r2SCAN predicts that a Sr$_{4}$V$_{3}$O$_{10}$(001) slab (space group I4/mmm) has a WF of 1.86 eV.